Computed values

Ge (Fd-3m), interstitial Na at the perfect screw dislocation, Burgers vector 1/2⟨110⟩, line along ⟨110⟩, core structure: glide set, reconstructed with a double period, one defect per 16.1 Å of line by dielectric-dependent r2SCAN hybrid on r2SCAN geometries (remark: the same calculation in r2SCAN missed its lab check in Si; the clean core has a lower form, which was corrected for; an electronic state is unsure) => dislocation binding energy of the defect with charge +1, positive if attractive 1.10 eV
hexagonal SiC (No. 186), Cu_Si at the Si core of the vacancy-type Frank partial dislocation, 4H polytype, Burgers vector 1/4[0001], line along ⟨11-20⟩, fault plane (0001), lowest core structure found, one defect per 12.3 Å of line by DFT (r2SCAN) (remark: this method missed its lab check in Si; the clean core has a lower form, which was corrected for) => binding energy to the dislocation (positive = attractive) at a Fermi level 0.57 eV above the VBM 3.12 eV, binding energy to the dislocation (positive = attractive) at a Fermi level 1.74 eV above the VBM 2.88 eV
cubic Si (No. 227), Ru_i at the 30° Shockley partial, Burgers vector 1/6⟨112⟩, line along ⟨110⟩, glide plane (111), core structure: glide set, with its core atoms paired along the line, one defect per 15.4 Å of line by DFT (r2SCAN) (remark: this method missed its lab check) => binding energy to the dislocation (positive = attractive) at a Fermi level 0.14 eV above the VBM 0.45 eV, binding energy to the dislocation (positive = attractive) at a Fermi level 0.73 eV above the VBM 0.57 eV
cubic gallium arsenide (GaAs) (No. 216), interstitial Li at the core of the 90° Shockley partial dislocation with Ga core atoms, Burgers vector 1/6⟨112⟩, line along ⟨110⟩, glide plane (111), core structure: glide set, with the double-period reconstruction, one defect per 16.0 Å of line by DFT (r2SCAN) (remark: this method missed its lab check in Si; includes the potential of a charged line, which depends on the cell) => binding energy to the dislocation (positive = attractive) at a Fermi level 0.21 eV above the VBM 0.59 eV, binding energy to the dislocation (positive = attractive) at a Fermi level 0.82 eV above the VBM 0.59 eV
cubic indium phosphide (InP) (No. 216), substitutional Mg on the In site at the P-core 90° Shockley partial, Burgers vector 1/6⟨112⟩, line along ⟨110⟩, glide plane (111), core structure: glide set, with the double-period reconstruction, one defect per 16.7 Å of line by HSE06 on r2SCAN geometries (remark: the same calculation in r2SCAN missed its lab check in Si; includes the potential of a charged line, which depends on the cell) => binding energy to the dislocation (positive = attractive) at a Fermi level 0.55 eV above the VBM 0.61 eV, binding energy to the dislocation (positive = attractive) at a Fermi level 1.35 eV above the VBM 0.61 eV
cubic gallium antimonide (GaSb) (No. 216), substitutional Fe on the Ga site at the Sb-core 90° Shockley partial, Burgers vector 1/6⟨112⟩, line along ⟨110⟩, glide plane (111), core structure: glide set, with the double-period reconstruction, one defect per 17.3 Å of line by DFT (r2SCAN) (remark: this method missed its lab check in Si; includes the potential of a charged line, which depends on the cell) => binding energy to the dislocation (positive = attractive) at a Fermi level 0.07 eV above the VBM 0.54 eV, binding energy to the dislocation (positive = attractive) at a Fermi level 0.35 eV above the VBM 0.60 eV
GaP (F-43m), interstitial H at the Ga core of the 30° Shockley partial, Burgers vector 1/6⟨112⟩, line along ⟨110⟩, glide plane (111), core structure: glide set, with its core atoms paired along the line, one defect per 15.4 Å of line by HSE06 on r2SCAN geometries (remark: the same calculation in r2SCAN missed its lab check in Si; includes the potential of a charged line, which depends on the cell) => dislocation binding energy of the defect with charge +1, positive if attractive 1.65 eV
Ta (Im-3m), Ni on Ta's site at the ⟨100⟩ edge dislocation, Burgers vector ⟨100⟩, line along ⟨011⟩, glide plane (011), one defect per 9.3 Å of line by RPBE on PBEsol geometries (remark: the same calculation in r2SCAN missed its lab check) => defect–dislocation interaction energy, with attraction counted as positive 1.62 eV
hexagonal aluminum nitride (AlN) (No. 186), substitutional P on the N site at a pure-screw threading dislocation (b = c), Burgers vector [0001], line along [0001], lowest core structure found, one defect per 10.0 Å of line by DFT (r2SCAN) (remark: this method missed its lab check in Si; the core shifts or is rebuilt, so it depends on the defects' spacing) => binding energy to the dislocation (positive = attractive) at a Fermi level 1.18 eV above the VBM 6.07 eV, binding energy to the dislocation (positive = attractive) at a Fermi level 3.33 eV above the VBM 4.43 eV